Computed values

Nb2PdS6 in No. 12, neutral vacant S site (VS) (site 1 of 3), 27-atom cell / MS-PBEl / average DOS within approximately ±0.4 eV of the Fermi level: 0.284 states/eV per atom
Ti4SiN2 in Cmcm / LDA / average DOS within approximately ±0.4 eV of the Fermi level: 0.494 states/eV per atom